* amorphous SiO2 (4.1 OH/nm²), etch step (*O)SiF3 + H2O(g) → *OH + SiF3(OH)(g) (H2O breaking the last Si-O back bond; once the site has reacted with 2 HF), at a site where one Si atom starts bonded to F at 1.57, F at 1.57, F at 1.57, O at 1.59 Å, 1.45 nm² cell: RPBE//r2SCAN+rVV10 (remark: r2SCAN+rVV10 missed its lab check on barriers; one patch of a glass that a learned potential made; one site of one small amorphous model; the surface is metastable, as it has a lower form) activation barrier relative to the adsorbed state 1.70 eV, energy of the TS referenced to the separated reactants 1.23 eV, reverse activation barrier relative to the adsorbed products 1.36 eV
* NH2- and H-passivated Si(100)-(2×1) with one of each on every dimer and the NH2 groups lined up on a single side of the row, reaction N-H* + SiMe3(NMe2) → N-SiMe3* + HNMe2 (SiMe3(NMe2) = (dimethylamino)trimethylsilane), 1.18 nm² cell: rev-vdW-DF2//r2SCAN+rVV10 (remark: r2SCAN+rVV10 missed its lab check on barriers) activation energy from the adsorbed state 1.19 eV, transition-state energy referenced to the reactants at infinite separation 0.70 eV
* bare W(110) slab, reaction pyrrole → NC4H4* + H* (by N-H scission), 1.13 nm² cell: optB88-vdW//r2SCAN+rVV10 (remark: r2SCAN+rVV10 missed its lab check on barriers) activation energy from the adsorbed state 1.13 eV, transition-state energy referenced to the reactants at infinite separation -1.06 eV
* OH-terminated amorphous Al2O3 (7.2 OH nm⁻²), reaction O-H* + TiCl4 → O-TiCl3* + HCl, 1.11 nm² cell: rev-vdW-DF2//r2SCAN+rVV10 (remark: r2SCAN+rVV10 missed its lab check on barriers; one patch of a glass that a learned potential made; other bonds change too; the slab has a lower form) activation energy from the adsorbed state 0.54 eV, transition-state energy referenced to the reactants at infinite separation -0.73 eV